First-principles data

r2SCAN+rVV10 gives AlVO3 in R-3 an average electron effective mass of 5.02 mₑ. HSE06 with spin-orbit coupling where it matters, over all directions predicts that pyrochlore Bi2Sn2O7 has an average electron effective mass of 0.48 mₑ.